First-principles data

compound  system  theory  remark  result
amorphous Ga-Zn oxide (Ga:Zn = 5:1)  Ga atom (bonded to 3 O and 1 H; to 4 O without the defect; 1.74 Å from the defect) at an O vacancy holding one H (charge +1; as H on metal; the missing O was bonded to 2 Ga and 1 Zn; nearest metals Ga at 2.0 Å, Ga at 2.0 Å, Zn at 2.6 Å, Ga at 3.1 Å and Ga at 3.3 Å)  LAK on r2SCAN geometries  such values missed their lab check; a learned potential made the glass  NQCC C_Q for Ga-71 26.5 MHz
amorphous Ga2O3  Ga atom (bonded to 4 O at 1.84 to 1.86 Å) (the lower in coupling of 2 such), defect-free, quenched sample 8  r2SCAN with semicore states  such values missed their lab check; a learned potential made the glass  NQCC C_Q for Ga-71 -23.3 MHz
amorphous In-Ga oxide (In:Ga = 1:2)  Ga atom (bonded to 5 O at 1.86 to 2.03 Å), defect-free, quenched sample 8  r2SCAN with semicore states  such values missed their lab check; a learned potential made the glass; the sign means little, as η is near 1  NQCC C_Q for Ga-71 14.4 MHz
amorphous In-Ga-Zn oxide (In:Ga:Zn = 1:4:1)  Ga atom (with a share of the trapped electrons; neighbours O at 1.87, 1.94 and 1.95 Å; nearest metal Ga at 2.46 Å; 1.35 Å from the defect) at an O vacancy (charge 0; the missing O was bonded to 3 Ga; nearest metals Ga at 1.4 Å, Ga at 1.7 Å, Ga at 2.0 Å, Ga at 3.3 Å and Ga at 3.7 Å)  LAK on r2SCAN geometries  such values missed their lab check; a learned potential made the glass; includes a lasting rearrangement of the glass  NQCC C_Q for Ga-71 -28.3 MHz; EFG tensor asymmetry 0.28